Calculated properties

HSE run on C4H14Br2CoN2O6 (space group P21/c) finished: theoretical energy band gap = 4.7 eV
r2SCAN+rVV10 run on Sr5Bi2OSe (space group P4/mmm, no. 123) finished: E_form = -1.8 eV atom⁻¹
r²SCAN run on Ca2Au4Zn3Ga (space group P-4m2, no. 115), -1.5% uniaxial strain along [110] (remark: doubtful) finished: near-Fermi-level density of states (DOS, window half-width ≈ 0.2 eV) = 0.398 states/eV per atom
SevenNet-0+D3(BJ) (machine-learned potential) run on CsNa2TaSe3O (space group Cm, no. 8) finished: volume = 28 A^3/atom
r²SCAN run on TaCo6Cu (space group P4/mmm), +3% uniaxial strain along [001] finished: near-Fermi-level density of states (DOS, window half-width ≈ 0.2 eV) = 0.672 states/eV per atom, near-EF spin polarization = -81.67 %, maximum local spin moment = 1.782 μB
GAM run on PtNiCu2Al6 (space group P3m1, no. 156) finished: E_form = -0.2 eV atom⁻¹
PET-MAD-S 1.6 (machine-learned potential) run on Y2Hg2In (space group P4/mbm, no. 127), -3% biaxial strain in the (100) plane finished: strain energy per atom = 10.33 meV atom⁻¹, mean in-plane stress σ∥ (positive = tensile) = -2.140 GPa
HSE run on Sr2Ga2Bi (space group Cmmm, no. 65), +3% biaxial strain in the (001) plane, other dimensions held finished: theoretical energy band gap = 0.0 eV